Calculated properties

We ran RPBE on a single Si adatom on Ni(111) and found that its d(ad–Ni), shortest, most stable site is 2.23 angstrom, its adatom height at the lowest-energy site, relative to the outermost atom of the clean surface is 1.68 angstrom, its Bader charge at the most stable site is 0.48 e, its magnitude of the adatom's Hirshfeld magnetic moment (spin only) at the lowest-energy site is 0.11 μB and its hcp−fcc hollow-site energy difference is -0.011 eV.